{"formula": "orthorhombic Ca₄ZnCu₅Al₂", "sg": "Amm2, no. 38", "xc": "r2SCAN meta-GGA", "theoretical energy gap [eV]": 0.00}
{"formula": "monoclinic Cu₇Sn₃", "sg": "C2/m, no. 12", "xc": "HSE06 hybrid DFT", "density of states N(E) averaged over approximately EF ± 0.2 eV [states/eV per atom]": 0.237}
{"formula": "triclinic FeVSb₂O₈F₂", "sg": "P-1, no. 2", "case": "fixed FeVP₂O₈F₂ cell", "xc": "r2SCAN meta-GGA", "net magnetization [μ_B/atom]": 0.29}
{"formula": "tetragonal Ba₂GaO₃Br", "sg": "P4/nmm, no. 129", "case": "at p = 9 GPa", "xc": "ωB97X", "theoretical energy gap [eV]": 8.60}